Calculated properties

Crystal, Space group, Method, Result
Hf(SeO3)2, P-3, r2SCAN+rVV10, volume 15 Å³ per atom
Ba2LaFeS5, Fmmm, r2SCAN meta-GGA, formation energy -2.0 eV per atom
CuB₄S₂, No. 196, r2SCANh, magnetic moment 0.0 μB per atom
BaAgFe₄O₈ (barium silver iron oxide), No. 12, r2SCAN+U, formation energy -1.7 eV per atom